formula	space group	system	functional	remark	result
CrNiAl₂	P4/mmm, #123	-	r2SCAN	without LO-TO splitting	maximum zone-center phonon frequency (no LO-TO splitting) 339 cm⁻¹
IrNi₅	P-62m, #189	-	HSEsol	-	magnetization M 0.82 μB per atom
InAl₂GaSb₃As	Pm, #6	ε_biax = +2% in the (001) plane	SG4	-	theoretical electronic band gap 0.00 eV
Mg₂CoSn	P6₃/mmc, #194	(0001) in-plane biaxial strain of +1%, no out-of-plane cell relaxation	PET-OMat-S (machine-learned potential)	-	energy relative to the unstrained structure 2.329 meV per atom; avg. in-plane stress (+ = tension) 1.981 GPa
LaLi5	F-43m	-	SevenNet-0 (machine-learned potential)	-	longitudinal sound velocity vl (polycrystalline) 4.109 km s⁻¹; polycrystalline transverse sound velocity 2.073 km s⁻¹; elastic-constant Debye temperature TD 238.9 K
Mn₅Te₄	I4/m, #87	spin-unpolarized	PBEsol	-	D(E) averaged from about 0.2 eV below to about 0.2 eV above EF 1.385 states/eV per atom; energy referenced to the solution from a ferromagnetic initial guess 127.5 meV per Mn atom
CuZnP2O7	C2/m	-	r2SCAN	not the ground state	atomic volume 10.8 Å³/atom
ZrPt₈	I4/mmm, #139	-	OFR2	-	D(E) averaged from about 0.2 eV below to about 0.2 eV above EF 0.931 states/eV per atom